Computed values

Q: What does PBE give for the (11-20) surface of CuPt-ordered InGaSb2 [R3m] (4.5 Å film)?
A: The electron affinity (EA) is 3.5 eV.

Q: What does PBEsol give for the (001) facet of TiO2(B) (19.0 Å thick)?
A: The electron affinity (EA) is 4.5 eV.
Experiment gives TiO2 (rutile, P42/mnm) an electron affinity of 4 eV.

Q: What does PBEsol give for a sheet of GeBiSbTe4?
A: The electron affinity (EA) is 4.3 eV.

Task: estimate the PBE result for MgZnO2(10-10) surface [R-3m, No. 166] (4.3 Å thick).
Answer: electron affinity (EA) 3.2 eV

Task: estimate the PBE result for B1 LuN(001) surface (11.8 Å thick).
Answer: electron affinity (EA) 3.1 eV

Q: What does PBE give for a two-dimensional crystal of Si4SeS7 (remark: doubtful)?
A: The electron affinity (EA) is 3.2 eV.

Task: estimate the PBE+D3(BJ) result for a sheet of 1T-HfSe2 [P-3m1] (4 layers).
Answer: electron affinity (EA) 5.1 eV

Task: estimate the PBE+U result for YCuOTe(11-20) surface [P3m1, No. 156] (8.0 Å thick).
Answer: electron affinity (EA) 2.5 eV

Q: What does r2SCAN give for zincblende GaN(110) surface (9.5 Å thick)?
A: The electron affinity (EA) is 4.0 eV.
In experiments on GaN (P63mc), the electron affinity is 4.06 eV (approximate).

Task: estimate the HSE06@PBE result for SiGe(100) surface [Imm2, No. 44] (d_slab = 5.9 Å, hydrogen termination).
Answer: electron affinity (EA) 2.9 eV

Q: What does HSE06@PBE give for anticotunnite Na2S(001) surface (8.3 Å thick)?
A: The electron affinity (EA) is 1.7 eV.

Task: estimate the PBE+D3(BJ) result for a sheet of WSeS [P-3m1] (5 layers) (remark: doubtful).
Answer: electron affinity (EA) 3.6 eV